## Au3AlGa2O6 in C2/m
HSE06 results
calculated Eg^dir: 1.703 eV